Simulation summary

Formula, Space group, System, Functional, Electron affinity (EA) [eV]
GaAl2As3, Pmn21, "(100) surface, 6.0 Å film", r²SCAN, 4.89